First-principles data

| crystal | space group | functional | vibrational free energy F_vib at T = 50 K [meV per atom] | vibrational free energy F_vib at T = 100 K [meV per atom] | vibrational free energy F_vib at T = 200 K [meV per atom] | vibrational free energy F_vib at T = 298 K [meV per atom] | vibrational free energy F_vib at T = 600 K [meV per atom] | vibrational free energy F_vib at T = 1000 K [meV per atom] |
|---|---|---|---|---|---|---|---|---|
| C10H6Cl6N2Zn | No. 117 | r2SCAN+rVV10 | 158 | 156 | 147 | 134 | 67 | -65 |
| CeRu4P12 | No. 204 | DFT (r2SCAN) | 54 | 53 | 44 | 27 | -66 | -245 |
| CaLaNiFeO6 | No. 7 | r2SCAN+U | 58 | 57 | 48 | 31 | -60 | -236 |
| ZnMnO2 | No. 122 | r2SCAN+U | 57 | 55 | 43 | 24 | -74 | -260 |
| Ba6Te2Se3S | No. 12 | r2SCAN+rVV10 | 17 | 9 | -21 | -63 | -237 | -528 |
| Rb5SiO4(OH) | No. 12 | DFT (r2SCAN) | 67 | 62 | 44 | 16 | -106 | -323 |
| CuZn2AlSe4 | No. 121 | DFT (r2SCAN) | 31 | 27 | 6 | -24 | -162 | -403 |
| Ca3(BO3)P | No. 194 | DFT (r2SCAN) | 73 | 71 | 61 | 43 | -48 | -222 |